DFT results

Q: What does LDA on r²SCAN+rVV10 geometries give for a free-standing ZrO2 slab (parent phase: polar orthorhombic Pca21, orientation: (001), cation layers: 6) (polarization axis c, 1×2 in-plane supercell with 2 H⁺ bound to the negatively poled face and 2 OH⁻ to the positively poled face, 1 Ge replacing Zr per 53 Å² in the latter's outermost cation layer) (remark: not checked against measurements)?
A: The Ge doping energy ΔE with uptake of GeO2 (rutile) and release of ZrO2 (monoclinic) is -0.322 eV per Ge.